Simulation summary

When 8H hexagonal perovskite LiBa4Ta3O12 is calculated with DFT (PBE), the static εr is 49.2. In experiments on LiBa4Ta3O12 (8H), the static permittivity is 28 (polycrystal, 298 K).